Formula & Space group & Case & Functional & Remark & Result \\
\hline
Pb$_2$SnZrO$_6$ & Fm$\bar{3}$m & - & GGA-PBE & without LO-TO splitting & highest zone-center phonon frequency 780 cm⁻¹ \\
TaNb$_2$N$_3$ & R32 & (0001) biaxial strain, ε$_∥$ = -3%, ε$_⊥$ = 0 & PET-MAD-S 1.6 (machine-learned potential) & - & lowest optical phonon at the zone centre (negative if imaginary) 240.6 cm⁻¹ \\
ordered In$_{0.5}$Ga$_{0.5}$N & R3m & - & PBE+D3(BJ) & - & lowest optical phonon at the zone centre (negative if imaginary) 98.59 cm⁻¹ \\
LiRuSc$_2$ & Fm$\bar{3}$m & - & r²SCAN & without LO-TO splitting & highest zone-center phonon frequency 392 cm⁻¹ \\
ordered Ta$_{0.2}$Nb$_{0.8}$N & Cm & biaxially strained by +3% in the (001) plane & GGA-PBEsol & - & density of states within about 0.2 eV of the Fermi level 0.088 states/eV per atom; energy relative to the unstrained cell 39.88 meV/atom; mean in-plane stress, positive in tension 19.33 GPa \\
TiCoCu$_2$ & P4mm & (001) biaxial strain, ε$_∥$ = +1.5%, ε$_⊥$ = 0 & LDA & doubtful: it includes the strain energy of another functional's geometry & energy relative to the unstrained cell 19.73 meV/atom \\
TiGeO$_4$ & Cmmm & - & SevenNet-0 (machine-learned potential) & - & volume 10.3 Å³ per atom \\
TaZrSi2 & R-3m & -1% biaxial strain in the (0001) plane & GGA-PBEsol & without LO-TO splitting & highest zone-center phonon frequency 380 cm⁻¹ \\
ordered CdS$_{0.5}$Se$_{0.5}$ & Cm & Cm ordering, 44% unlike pairs & mBJ & - & calculated band gap 2.19 eV \\
AlB2-type NbB$_2$ & P6/mmm & - & r²SCAN & without LO-TO splitting & highest zone-center phonon frequency 785 cm⁻¹ \\
TiPtIr$_2$Si$_4$ & Pm & +3% uniaxial strain parallel to [001] & GGA-PBEsol & - & lattice constant a 5.418 Å; lattice constant b 3.485 Å; lattice constant c 6.295 Å; density 10.34 g/cm³; mean distance to the nearest neighbour 2.430 Å; shortest distance from Ir to its first shell of neighbours 2.362 Å \\
ordered Ba$_{0.2}$Sr$_{0.8}$ & R$\bar{3}$m & - & LDA & - & calculated band gap 0.00 eV \\
CoPd$_2$Si$_6$ & P$\bar{3}$m1 & - & MACE-MPA-0 (machine-learned potential) & doubtful: it relaxed to a cell whose proportions differ from the given one's by over 8% & elastic constant C11 173.1 GPa; elastic constant C12 124.9 GPa; elastic constant C13 124.1 GPa; elastic constant C33 190.2 GPa; elastic constant C44 -59.96 GPa \\
HfZrSe$_2$Te$_2$ & P$\bar{3}$m1 & biaxially strained by +3% in the (0001) plane & LDA & - & density of states within about 0.2 eV of the Fermi level 0.268 states/eV per atom \\
ordered NbAs$_{0.25}$P$_{0.75}$ & C2 & -1.2% uniaxial strain parallel to [010] & GGA-PBE & - & volume 16.3 Å³ per atom \\
Ba$_2$BiTaO$_6$ & P4/mmm & - & TPSS & - & density of states within about 0.2 eV of the Fermi level 0.098 states/eV per atom \\